- amorphous InGaZnO4, O atom (bonded to 2 In and 1 Ga; 2.70 Å from the defect) at interstitial H (charge +1; as a hydroxyl; nearest metals In at 2.6 Å, Ga at 2.7 Å, Zn at 2.7 Å, Zn at 2.8 Å and Ga at 3.0 Å): r2SCAN (remark: such values missed their lab check; a learned potential made the glass) ¹⁷O quadrupolar coupling constant C_Q 4.92 MHz, quadrupolar asymmetry parameter ηQ 0.53